Simulation summary

Compound, Space group, Theory, States at the Fermi level [per eV per atom]
HfZn5, P-62m, DFT (r2SCAN), 0.32
CoCrRh2, "I4/mmm, no. 139", DFT (r2SCAN), 0.72
Au5La8Ru, "I-4, no. 82", DFT (r2SCAN), 1.08
CaCu4Sn2, "I4/mcm, no. 140", DFT (r2SCAN), 0.28